Computed values

r2SCAN+rVV10 run on tetragonal double perovskite Sr2CdWO6 finished: crystallographic density Dx = 6.99 g/cc, E_hull (compound itself excluded from the hull) = 17 meV/atom, cohesive energy = 5.74 eV per atom
r2SCAN+U run on VCl2 in Pmma finished: crystallographic density Dx = 2.99 g/cc, E_hull (compound itself excluded from the hull) = 154 meV/atom [expt.: VCl2 (P-3m1): density = 3.09 g/cm³ (293 K)]
r2SCAN+rVV10 run on rhombohedral Li3CaMnN3 in R-3 finished: crystallographic density Dx = 3.07 g/cc, E_hull (compound itself excluded from the hull) = -30 meV/atom, cohesive energy = 3.96 eV per atom
DFT-PBE run on MnRhGe in Ima2 finished: crystallographic density Dx = 8.65 g/cc, E_hull (compound itself excluded from the hull) = 16 meV/atom, cohesive energy = 4.80 eV per atom, density of states at the Fermi level = 0.49 per eV per atom
DFT-PBE run on trigonal Cs4Au6S5 in P31m finished: crystallographic density Dx = 5.72 g/cc, E_hull (compound itself excluded from the hull) = -13 meV/atom, cohesive energy = 3.13 eV per atom
r2SCAN+D4 run on trigonal Ge2As2Te5 in P-3m1 finished: crystallographic density Dx = 6.28 g/cc, E_hull (compound itself excluded from the hull) = 35 meV/atom [expt.: density = 6.3 g/cm³ (trigonal, X-ray density)]
DFT-PBEsol run on hexagonal Y6FeTe2 in P-62m finished: crystallographic density Dx = 6.11 g/cc, density of states at the Fermi level = 0.94 per eV per atom
DFT-r2SCAN run on BaGaGe in P63/mmc finished: crystallographic density Dx = 5.56 g/cc, E_hull (compound itself excluded from the hull) = -21 meV/atom, cohesive energy = 3.57 eV per atom, density of states at the Fermi level = 0.45 per eV per atom
r2SCAN+rVV10 run on PtGeTe in P21, no spin finished: crystallographic density Dx = 10.48 g/cc, cohesive energy = 4.71 eV per atom, density of states at the Fermi level = 0.00 per eV per atom
DFT-r2SCAN run on orthorhombic CeNi6Si2 in Cmcm finished: crystallographic density Dx = 7.36 g/cc, cohesive energy = 4.98 eV per atom, density of states at the Fermi level = 0.83 per eV per atom
DFT-r2SCAN run on Ce2CoGe6 in Amm2 finished: crystallographic density Dx = 7.11 g/cc, E_hull (compound itself excluded from the hull) = 68 meV/atom, cohesive energy = 4.46 eV per atom, density of states at the Fermi level = 0.61 per eV per atom
r2SCAN+D4 run on monoclinic AgBiF5 in C2/c finished: crystallographic density Dx = 5.58 g/cc
r2SCAN+rVV10 run on trigonal AsSeBr in P3m1 finished: crystallographic density Dx = 5.03 g/cc, E_hull (compound itself excluded from the hull) = 16 meV/atom, cohesive energy = 2.70 eV per atom
r2SCAN+U run on rhombohedral TlFeO2 in R32 finished: crystallographic density Dx = 7.52 g/cc, E_hull (compound itself excluded from the hull) = -20 meV/atom
DFT-r2SCAN run on K4CaU3O12 in Im-3m finished: crystallographic density Dx = 5.75 g/cc, E_hull (compound itself excluded from the hull) = -19 meV/atom, cohesive energy = 5.86 eV per atom
r2SCAN+rVV10 run on orthorhombic Cs2CuTaS4 in Fddd finished: crystallographic density Dx = 4.40 g/cc, cohesive energy = 4.61 eV per atom
DFT-r2SCAN run on tetragonal MgNi11 in P4/mmm finished: crystallographic density Dx = 8.49 g/cc, E_hull (compound itself excluded from the hull) = 36 meV/atom, cohesive energy = 4.41 eV per atom, density of states at the Fermi level = 0.97 per eV per atom
r2SCAN+rVV10 run on cubic Na3P in Fm-3m finished: crystallographic density Dx = 2.03 g/cc, E_hull (compound itself excluded from the hull) = 45 meV/atom, cohesive energy = 2.16 eV per atom [expt.: Na3P (hexagonal, P63/mmc): density = 1.74 g/cm³ (calculated density)]
DFT-r2SCAN run on hexagonal HoAu3 in P63/mmc finished: crystallographic density Dx = 15.96 g/cc, E_hull (compound itself excluded from the hull) = 43 meV/atom, density of states at the Fermi level = 0.39 per eV per atom
DFT-r2SCAN run on tetragonal VZn in P4/nmm finished: crystallographic density Dx = 6.99 g/cc, cohesive energy = 3.03 eV per atom
r2SCAN+U run on Fe2OCl4 in Amm2 finished: crystallographic density Dx = 2.32 g/cc, E_hull (compound itself excluded from the hull) = 114 meV/atom
r2SCAN+rVV10 run on triclinic ordered Se3BrCl in P-1 finished: crystallographic density Dx = 4.20 g/cc, E_hull (compound itself excluded from the hull) = 21 meV/atom, cohesive energy = 2.33 eV per atom
r2SCAN+rVV10 run on LiIn5Se4S4 in F-43m finished: crystallographic density Dx = 5.14 g/cc, cohesive energy = 3.52 eV per atom
r2SCAN+rVV10 run on monoclinic ArNiF4 in P21/c finished: crystallographic density Dx = 3.17 g/cc, E_hull (compound itself excluded from the hull) = 49 meV/atom, cohesive energy = 2.72 eV per atom, density of states at the Fermi level = 0.38 per eV per atom